DFT results

| crystal | functional | shortest Ti-N distance (adsorbate Ti, surface N) [Å] | shortest Ti-Ti bond length at the adsorbate/surface interface [Å] | shortest C-Ti distance (adsorbate C, surface Ti) [Å] | d_max(Ti-C) within the adsorbate [Å] | r_max(C–C), adsorbate-internal bonds [Å] |
|---|---|---|---|---|---|---|
| Ti(cyclo[CCHCHCHCH])(CH3)2Cp adsorbed on N/Ti-terminated TiN(100) | rev-vdW-DF2 | 2.04 | 2.98 | 2.28 | 2.52 | 1.46 |